{"compound": "Cs2BrClF4", "space_group": "P2/m", "method": "r2SCAN", "calculated band-gap energy [eV]": 4.1}
{"compound": "rhombohedral Sb4Se3", "space_group": "R-3m", "method": "vdW-DF-cx", "electronic DOS in a window of about ±0.4 eV centered on the Fermi energy [states/eV per atom]": 0.112}
{"compound": "trigonal ZrTi2Pt3Si3", "space_group": "P3m1", "method": "LDA", "remark": "doubtful: it includes the strain energy of another functional's geometry", "formation enthalpy [eV atom⁻¹]": -1.0}
{"compound": "monoclinic SnGeO4", "space_group": "P21/c", "method": "PBEsol", "volume per atom [Å^3/atom]": 10}
{"compound": "VFeO3", "space_group": "R3", "method": "rVV10", "remark": "doubtful: it includes the strain energy of another functional's geometry", "formation enthalpy [eV atom⁻¹]": -2.0}
{"compound": "TiIrRhIn", "space_group": "I-4m2", "method": "PBEsol", "wavenumber of the lowest-lying optical phonon at the Brillouin zone centre (negative if imaginary) [1/cm]": 139.0, "ab-plane electron-phonon resistivity at 300 K [μΩ-cm]": 46.89, "c-axis resistivity due to electron-phonon scattering at 300 K [μΩ-cm]": 5.243, "electron-phonon mass enhancement parameter λ": 0.208, "conduction-electron mean free path at 300 K [nm]": 14.49}
{"compound": "Hf2TiSe3S3", "space_group": "P1", "system": "at 3 GPa", "method": "r2SCAN+D3(BJ)", "lattice constant a [Å]": 6.185, "b-axis length [Å]": 6.193, "c [Å]": 6.748, "calculated density [g/cm³]": 6.418, "average nearest-neighbor distance ⟨dNN⟩ [Å]": 2.490, "min. Se–1NN distance [Å]": 2.551}
{"compound": "Cs2TeF4Br2", "space_group": "I4/mmm", "method": "TASK", "remark": "doubtful", "hole eff. mass (directional harmonic avg.) [m0]": 1.477}
{"compound": "orthorhombic NbMo2Rh", "space_group": "Ama2", "method": "PBEsol", "electronic DOS in a window of about ±0.2 eV centered on the Fermi energy [states/eV per atom]": 1.211, "GH [GPa]": 100.7, "Hill-averaged Young's modulus [GPa]": 267.2, "ν (Hill average)": 0.327, "longitudinal wave speed cL in a polycrystal [km s⁻¹]": 6.144, "vt (polycrystal) [km s⁻¹]": 3.114}
{"compound": "Nb2Pt", "space_group": "I4/mcm", "method": "HSE06", "remark": "without LO-TO splitting", "highest phonon wavenumber at q = 0 (without LO–TO splitting) [1/cm]": 274}
{"compound": "tetragonal CuTaN2 (copper tantalum nitride)", "space_group": "P4/mmm", "method": "r2SCAN", "resistivity–mean free path product in the basal plane [10⁻¹⁶ Ω m²]": 8.452, "ρ0λ along c [10⁻¹⁶ Ω m²]": 7.721}
{"compound": "hexagonal TiPt2Ga", "space_group": "P63/mmc", "method": "PET-MAD-S 1.6 (machine-learned potential)", "wavenumber of the lowest-lying optical phonon at the Brillouin zone centre (negative if imaginary) [1/cm]": 42.25}